DFT results

formula; symmetry; theory; mean distance from the Se site to its 6 nearest neighbours [Å]
SnGe3Se4; Cm; DFT-PBEsol; 2.843
O6PtSeSr2; No. 12; DFT-PBEsol; 1.832
PbGe3Se4; Cm; DFT-PBEsol; 2.883
PbCdSe2; Cm; DFT-PBEsol; 2.937
GeSe2Sn; No. 6; DFT-PBEsol; 2.917
MgMnOSe; No. 6; DFT-PBE; 2.669
RbKLa2Se4; C2/m; DFT-PBE; 3.249